Zn6S5Se [P3m1], Cl atom occupying a S lattice site (Cl_S) (site 3 of 5), 1 in 20 by DFT (PBEsol) → lattice constant a 3.838 Å, mean distance from the doped site to its 4 nearest neighbours 2.512 Å
ordered In0.5Ga0.5N [P3m1] by DFT (PBE) → lattice constant a 3.393 Å, lattice constant c 5.554 Å
CrO3 [Ama2], under -1.2% of biaxial strain in the (001) plane by rVV10 → lattice constant a 5.680 Å, lattice constant b 8.377 Å, lattice constant c 4.763 Å [measured: CrO3 (oC16, Ama2): a = 5.74 Å (on the paper's own axes)]
ordered Ga0.2Al0.8As [I-4] by DFT (PBEsol) → lattice constant a 8.978 Å, lattice constant c 5.678 Å
AuInTe2 [R3m], As atom occupying a Te lattice site (As_Te) (next to 3 Au and 1 In), 1 in 14 by DFT (r2SCAN) → lattice constant a 4.538 Å, lattice constant c 22.64 Å, mean distance from the doped site to its 4 nearest neighbours 2.473 Å, change in volume per atom -1.057 %
Hf4CN3 [Cmmm], B atom occupying a N lattice site (B_N) (site 1 of 2), 1 in 12 by DFT (PBEsol) → lattice constant a 6.414 Å, lattice constant b 9.075 Å, lattice constant c 3.211 Å, mean distance from the doped site to its 6 nearest neighbours 2.288 Å, change in volume per atom 1.137 %
Ti2HfCN2 [I4/mmm], Se atom occupying a N lattice site (Se_N), 1 in 10 by DFT (PBEsol) → lattice constant a 3.145 Å, lattice constant c 13.17 Å, mean distance from the doped site to its 6 nearest neighbours 2.461 Å, change in volume per atom 4.914 %
InAs, (110) film, about 9 Å thick by DFT (PBEsol) → lattice constant a 4.297 Å, lattice constant b 6.077 Å, mean distance to the nearest neighbour 2.619 Å, height between the outermost atoms 7.045 Å
InGa2Al2Sb5 [R3m] by DFT (PBE) → lattice constant a 4.458 Å, lattice constant c 54.59 Å
B4 ZnO, N atom occupying an O lattice site (N_O), 25% N by DFT (PBEsol) → lattice constant a 3.197 Å, lattice constant c 5.318 Å, mean distance from the doped site to its 4 nearest neighbours 1.958 Å, change in volume per atom -0.776 %
WTaSeTe3 [P3m1], In substituting for W, 1 in 4 by rev-vdW-DF2 → lattice constant a 3.628 Å, lattice constant c 13.59 Å, mean distance from the doped site to its 6 nearest neighbours 2.860 Å, change in volume per atom 3.599 %
WAl5 [P6322], In atom occupying an Al lattice site (In_Al) (site 2 of 3), 1 in 30 by DFT (PBE) → lattice constant a 4.940 Å, lattice constant c 8.904 Å, mean distance from the doped site to its 12 nearest neighbours 2.858 Å, change in volume per atom 1.393 %
Al [Fm-3m], Si substituting for Al, 1 in 27 by DFT (PBE) → lattice constant a 4.035 Å, mean distance from the doped site to its 12 nearest neighbours 2.845 Å, change in volume per atom -0.471 %
In2AlN3 [P3m1], Ga atom occupying an Al lattice site (Ga_Al), 1 in 4 by DFT (PBEsol) → lattice constant a 3.385 Å, lattice constant c 8.375 Å, mean distance from the doped site to its 4 nearest neighbours 2.035 Å, change in volume per atom 0.622 %
VMo3Te8 [Pm], Br substituting for Te (site 4 of 8), 1 in 16 by r2SCAN+D3(BJ) → lattice constant a 6.312 Å, lattice constant b 3.499 Å, lattice constant c 13.61 Å, mean distance from the doped site to its 3 nearest neighbours 2.550 Å, change in volume per atom 0.353 %
Cd4YZn11O16 [P1] by DFT (PBE) → lattice constant a 6.433 Å, lattice constant b 6.796 Å, lattice constant c 10.56 Å